* BiGaInSb [R3m]: DFT (PBEsol) density of states within about 0.4 eV of the Fermi energy 0.123 states/eV per atom
* Ga2Al2PNSb2 [P2]: optB86b-vdW E_form -0.17 eV per atom